Formula & Space group & Case & Theory & Remark & Result \\
\hline
baddeleyite-type HfO$_2$ & - & interstitial hydrogen atom neighboring the oxygen self-interstitial, in its lowest form at each charge & HSE06 & the pair may not be bound; the supercell may bias an open shell's anisotropy; not checked against measurements & Fermi level above E$_V$ at which the stable charge state changes between +2 and +1, for a hydrostatic volume change of -1.5% 0.490 eV; Fermi level above E$_V$ at which the stable charge state changes between +2 and +1, for a hydrostatic volume change of +1.5% 0.699 eV; defect level E(+2/+1) − E$_v$, (001) biaxial strain of -2% 0.574 eV; defect level E(+2/+1) − E$_v$, (001) biaxial strain of +2% 0.679 eV; thermodynamic transition level ε(+2/+1) relative to the valence band maximum, uniaxial stress along [100] giving -1% strain 0.565 eV; thermodynamic transition level ε(+2/+1) relative to the valence band maximum, uniaxial stress along [100] giving +1% strain 0.622 eV \\
wurtzite AlN & P6$_3$mc & cadmium at the aluminum position, in its lowest form at each charge & HSE06 & not checked against measurements & Fermi level above E$_V$ at which the stable charge state changes between 0 and -1, for a hydrostatic volume change of -1.5% 1.010 eV; Fermi level above E$_V$ at which the stable charge state changes between 0 and -1, for a hydrostatic volume change of +1.5% 0.996 eV; defect level E(0/-1) − E$_v$, (001) biaxial strain of -2% 1.075 eV; defect level E(0/-1) − E$_v$, (001) biaxial strain of +2% 0.903 eV; thermodynamic transition level (0/-1) relative to the valence band maximum, uniaxial stress along [100] giving -1% strain, energetically preferred orientation 1.022 eV; thermodynamic transition level (0/-1) relative to the valence band maximum, uniaxial stress along [100] giving +1% strain, energetically preferred orientation 0.984 eV \\
α-Al$_2$O$_3$ & - & phosphorus at the oxygen position, in its lowest form at each charge & HSE06 & the supercell may bias an open shell's anisotropy; not checked against measurements & Fermi level above E$_V$ at which the stable charge state changes between +1 and 0, for a hydrostatic volume change of -1.5% 3.695 eV; Fermi level above E$_V$ at which the stable charge state changes between +1 and 0, for a hydrostatic volume change of +1.5% 3.677 eV; defect level E(+1/0) − E$_v$, (001) biaxial strain of -2% 3.592 eV; defect level E(+1/0) − E$_v$, (001) biaxial strain of +2% 3.553 eV; thermodynamic transition level (+1/0) relative to the valence band maximum, uniaxial stress along [100] giving -1% strain, energetically preferred orientation 3.686 eV; thermodynamic transition level (+1/0) relative to the valence band maximum, uniaxial stress along [100] giving +1% strain, energetically preferred orientation 3.662 eV \\
zinc-blende CSi & - & boron at the carbon position neighboring boron at the silicon position, in its lowest form at each charge & HSE06 & not checked against measurements & Fermi level above E$_V$ at which the stable charge state changes between 0 and -1, for a hydrostatic volume change of -1.5% 1.497 eV; Fermi level above E$_V$ at which the stable charge state changes between 0 and -1, for a hydrostatic volume change of +1.5% 1.545 eV; E$_v$-referenced 0/-1 charge-state transition energy at -2% biaxial strain in the (001) plane, most favourable orientation 1.403 eV; E$_v$-referenced 0/-1 charge-state transition energy at +2% biaxial strain in the (001) plane, most favourable orientation 1.422 eV; thermodynamic transition level (0/-1) relative to the valence band maximum, uniaxial stress along [110] giving -1% strain, energetically preferred orientation 1.439 eV; thermodynamic transition level (0/-1) relative to the valence band maximum, uniaxial stress along [110] giving +1% strain, energetically preferred orientation 1.485 eV \\